Computed values

isolated Mn adatom on Ir(111) under 1.5% biaxial tensile strain; r2SCAN+rVV10; distance to the nearest Ir atom (at the easiest hop's saddle): 2.46 Å; height above the clean surface's outermost atom (at the easiest hop's saddle): 1.99 Å; Bader charge (at the easiest hop's saddle): 0.82 e; magnitude of its Hirshfeld spin moment (at the easiest hop's saddle): 4.51 μB